First-principles data

KCuH₂ (space group C2/m, no. 12), ε = +3% along [001], all other strain components zero
functional: PBEsol
static permittivity: 10.1

YTeBr (space group P4/nmm, no. 129), in the unit cell of YTeCl
functional: HSEsol
calculated smallest direct gap: 1.090 eV

B₃PAsSb (space group Imm2, no. 44)
functional: PET-OMat-S (machine-learned potential)
remark: without LO-TO splitting
top optical phonon: 703 cm-1

HfTiSi₂C₄ (space group P3m1, no. 156)
functional: r2SCAN
mean electron mass: 0.61 m_e

SrMgZn2F8 (space group Cmmm), +2.4% biaxial strain in the (001) plane, other dimensions held
functional: PBEsol
remark: without LO-TO splitting
top optical phonon: 455 cm-1

MoMn₂Al (space group Fm3̄m, no. 225)
functional: LAK
remark: doubtful
density of states within about 0.2 eV of the Fermi level: 0.429 states/eV per atom
mean Fermi velocity: 3.398 10⁵ m/s
spin polarisation near the Fermi level: -27.65 %
largest spin moment on one atom: 3.672 μB

Sm2Rh6BC (space group Fm-3m)
functional: PBEsol
density of states within about 0.4 eV of the Fermi level: 1.846 states/eV per atom
spin polarisation near the Fermi level: 76.65 %
largest spin moment on one atom: 5.182 μB
energy of mixing from SmRh3C and SmRh3B in the Pm-3m structure: -9.703 meV/atom

hafnium germanate (HfGeO₄) (space group I4̄m2, no. 119)
functional: HSE06
calculated band gap: 4.80 eV